## intermediate in the aqueous oxidation of the Ge-Si bond of Ge(GeH3)(SiH3)(OH)-SiH3 (a cluster model of SiGe) by peracetic acid, 3 further explicit waters, etchant at 1 mol/L, multistep oxidation; at this point: with the bond whole
ωB97M-V/SMD//B3LYP-D4 results
Ge-Si WBO (bond to leaving group): 0.86
IAO net charge q(Ge) of the central atom: 0.25 e
IAO charge on the leaving Si: 0.61 e

## amorphous InGaZnO4 with 6.9 OH per nm², band of the O-H stretch of hydrogen-bonded OH bonded to Ga and In (one mode per cell) at the reacting site after the step O-MoO2Cl* + H2O → O-MoO2(OH)* + HCl (earlier: MoO2Cl2 binds at O-H and loses Cl as HCl), 1.2 nm² cell
rev-vdW-DF2 results
remark: such values missed their lab check in r2SCAN+rVV10; one small patch, and a learned potential made the glass; the product may have lower forms
vibrational frequency in the harmonic approximation: 3433 1/cm

## Sn-substituted GaN (P63mc, N-site dopant fraction 6.25%, dopant concentration 2.7×10²¹ cm⁻³), periodically repeated neutral dopants, lattice constants fixed at the undoped r2SCAN values, no SOC
r²SCAN results
remark: not checked against measurements
total magnetization per dopant atom: 0.52 Bohr magnetons
site-projected magnetic moment of Sn: 0.16 Bohr magnetons
magnetic moment on the ligands of Sn: 0.09 Bohr magnetons

## interstitial-type O defect near the interface of a monoclinic ZrO2(001) layer on non-crystalline SiO2, 4.1 Å inside a-SiO2 from interface 1, Si coordination number 2 (q = 0) and 2 (q = -2)
HSE06 results
remark: one site in one model; includes a wider rearrangement of the stack; the defect moves or rebonds away from this site; not converged with the cell's size; its depth differs with its charge; this method missed its lab check
effective correlation energy U for defect charge q = -1: -1.55 eV

## borosilicate glass (Si30B8O72 model, Si:B = 15:4), one H2O molecule, lowest-energy site in one cell, centered 2.06 Å from the nearest atom of the pristine glass, shortest contact O–B 1.70 Å
r²SCAN on r²SCAN+rVV10 geometries results
remark: not checked against measurements; the glass is a bond-switching model
solution energy E_sol (gas-phase reference, negative = bound): -0.41 eV

## amorphous ternary oxide containing gallium and zinc in a mole ratio of 2 to 1, O atom (bonded to 2 Ga and 1 Zn; 3.01 Å from the defect) (the lower in coupling of 2 such) at an O vacancy holding one H (charge +1; as H on metal; the missing O was bonded to 2 Ga and 1 Zn; nearest metals Ga at 1.7 Å, Zn at 3.0 Å, Ga at 3.0 Å, Ga at 3.2 Å and Ga at 3.5 Å)
r²SCAN results
remark: such values missed their lab check; a learned potential made the glass; includes a lasting rearrangement of the glass
¹⁷O quadrupolar coupling constant C_Q: 5.09 MHz
EFG tensor asymmetry: 0.40

## gas-phase formation of Ir(CH3)4F2 and Al(CH3)2F from Ir(CH3)3F3 and Al(CH3)3 via ligand exchange
PW6B95-D3(BJ)//ωB97X-D3(BJ) results
remark: not checked against measurements; strong spin-orbit coupling is left out
reaction enthalpy ΔH_r (298 K): -157.5 kJ mol⁻¹

## niobium arsenide (I4_1md, No. 109), unsupported (100) film with a thickness of 0.69 nm, made, slab of 4 atomic layers, ordered Cl adlayer (2.4 atoms/nm²) on the top surface
RPBE on rescaled r²SCAN geometries results
remark: a slightly lower magnetic state may exist
DOS at E_F per conductor atom: 0.727 states/(eV atom)